Simulation summary

LaSb$_{3}$ (Pm-3m); r2SCAN+rVV10; bare intraband plasma frequency ħω_p: 7.38 eV; lowest plasmon energy: 14.79 eV; plasmonic figure of merit −ε′/ε″ at 633 nm: 0.43; solar absorptivity of the opaque material: 28 %; VLT (10 nm film): 18 %; average interband ε₂ between 800 and 2500 nm: 40
Ba2Ca3Al5Si5 (P-6m2); DFT (r2SCAN); electronic density of states at the Fermi level N(E$_{F}$): 0.39 per eV per atom
Mg2Ru5B4 (Pbam); DFT (r2SCAN); absorption cross section per particle volume (C$_{abs}$/V) for a small sphere immersed in water, 400 to 700 nm: 11 μm²/μm³; absorption cross section per particle volume (C$_{abs}$/V) for a small sphere immersed in water, 700 to 1350 nm: 4.8 μm²/μm³
Mg$_{3}$Pd$_{4}$Y (P4/mmm); DFT (r2SCAN); electronic density of states at the Fermi level N(E$_{F}$): 0.31 per eV per atom
Tl6I5Cl (C2/m); r2SCAN+rVV10; chlorine 3p band centre (filled states only, valence band top at zero): -2.55 eV
B$_{7}$MnNb$_{3}$ (Cmcm); DFT (r2SCAN); net magnetization: 0.0 μB/atom
Th2AmO6 (P-3m1); r2SCAN shifted to the HSE06 gap; long-wavelength refractive index: 2.12; clamped-ion dielectric permittivity ε(∞): 4.51; refractive index at 589 nm: 2.18; optical birefringence (λ → ∞): 0.040; birefringence Δn at 589 nm: 0.039; threshold energy for direct absorption of 1 per micrometer: 2.65 eV
Nb$_{12}$Rh$_{3}$Ta (Pmmm); DFT (r2SCAN); Drude plasma energy ħΩ_p: 3.16 eV; root mean square (RMS) electron velocity on the Fermi surface: 2.77 ×10⁵ m/s; product of resistivity and mean free path: 15.1 ×10⁻¹⁶ Ω m²; minimum unscreened plasma frequency: 2.47 eV; plasma frequency along the direction where it is highest: 3.49 eV; ρ × λ (best axis): 12.7 ×10⁻¹⁶ Ω m²
IMnSbTe$_{2}$ (C2/m); r2SCAN+rVV10; electron density-of-states effective mass: 0.65 mₑ; conduction-band effective DOS at 300 K: 1.3e+19 per cm³; gap to the next-higher conduction band in the same spin channel: 0.01 eV; m$_{h}$*: 1.2 mₑ; m$_{dh}$*: 3.6 mₑ; 300 K effective density of valence-band states N$_{V}$: 1.7e+20 per cm³
Al$_{2}$Rh$_{3}$Ta (P4/mmm); DFT (r2SCAN); ⟨q$_{Bader}$⟩(Ta): 1.16 e; ⟨q$_{Bader}$⟩(Rh): -1.78 e; ⟨q$_{Bader}$⟩(Al): 2.08 e
LaPPd$_{3}$ (Aea2); DFT (r2SCAN); EFG V$_{zz}$ (P): -0.76 ×10²¹ V/m²; asymmetry parameter of the electric field gradient at P: 0.72
AcK$_{2}$O$_{4}$Sr (P2/m); DFT (r2SCAN); resistivity × MFP, worst axis: 204 ×10⁻¹⁶ Ω m²; transport spin polarisation: -99 %
YCuAuGa2 (P4/nmm); DFT (r2SCAN); interband imaginary permittivity ε″ at 0.5 eV: 39; interband imaginary permittivity ε″ at 0.75 eV: 35; interband imaginary permittivity ε″ at 1 eV: 28; interband imaginary permittivity ε″ at 1.25 eV: 21; interband imaginary permittivity ε″ at 1.5 eV: 20; interband imaginary permittivity ε″ at 2 eV: 13
La$_{5}$Sb (Cmmm); DFT (r2SCAN); La–La nearest-neighbor distance: 3.52 angstrom; nearest-neighbour bond length d(La–Sb): 3.52 angstrom
ScNi4Al (F-43m); DFT (r2SCAN); electronic density of states at the Fermi level N(E$_{F}$): 0.75 per eV per atom
Ag$_{3}$Mg$_{4}$Mo$_{6}$O$_{24}$ (P-1); DFT (r2SCAN); ⟨q$_{Bader}$⟩(Ag): 0.88 e; ⟨q$_{Bader}$⟩(Mg): 1.78 e; ⟨q$_{Bader}$⟩(Mo): 2.74 e; ⟨q$_{Bader}$⟩(O): -1.09 e